First-principles data

Formula; Symmetry; System; Functional; Result
MgZnSSe; Pmm2; +0.8% biaxial strain in the (010) plane; DFT (PBEsol); "longest distance from Se to its first shell of neighbours 2.549 Å; strain normal to the (010) plane -0.668 %"
WMo₂; I4/mmm; at the lattice parameters of TiMo₂; DFT (PBEsol); resistivity at 300 K 5.7 μΩ cm